Task: estimate the HSE06 result for Pb at the Ga position in wurtzite gallium nitride (P6_3mc) (charge 0, spin 1/2, about C3v symmetry, nucleus: Ga with 4 N at 1.93 to 1.95 Å, 6.78 Å from the atom with the most spin, mean of 6 alike) (remark: the isotropic part lacks core polarization).
Answer: principal ⁶⁹Ga hyperfine value (smallest in size) 6.92 MHz, principal ⁶⁹Ga hyperfine value (middle in size) 6.96 MHz and principal ⁶⁹Ga hyperfine value (largest in size) 8.05 MHz

Task: estimate the HSE06 result for Os at the Ga position in beta-gallium oxide (C2/m) (charge +1, spin 1, on the Ga site with 6 O at a mean 2.00 Å, about Cs symmetry, nucleus: Ga with 4 O at 1.82 to 1.90 Å, 3.36 Å from the atom with the most spin) (remark: the isotropic part lacks core polarization).
Answer: principal ⁶⁹Ga hyperfine value (smallest in size) 21.2 MHz, principal ⁶⁹Ga hyperfine value (middle in size) 21.3 MHz and principal ⁶⁹Ga hyperfine value (largest in size) 26.7 MHz

Q: What does HSE06 give for Cd at the Ga position next to Cd at the Ga position in zinc-blende gallium phosphide (F-43m) (charge -1, spin 1/2, about C2v symmetry, nucleus: Ga with 4 P at 2.30 to 2.37 Å, 2.3 Å from the atom with the most spin, mean of 2 alike) (remark: the isotropic part lacks core polarization)?
A: The principal ⁶⁹Ga hyperfine value (smallest in size) is -43.0 MHz, the principal ⁶⁹Ga hyperfine value (middle in size) is -43.0 MHz and the principal ⁶⁹Ga hyperfine value (largest in size) is -46.5 MHz.

Q: What does HSE06 give for Ga on As's site next to N on As's site in zinc-blende GaAs (F-43m) (charge -1, spin 1/2, about C1 symmetry, nucleus: Ga with 4 Ga at 2.38 to 2.50 Å, part of the defect and with the most spin) (remark: the isotropic part lacks core polarization)?
A: The principal ⁶⁹Ga hyperfine value (smallest in size) is 95.0 MHz, the principal ⁶⁹Ga hyperfine value (middle in size) is -141 MHz and the principal ⁶⁹Ga hyperfine value (largest in size) is -143 MHz.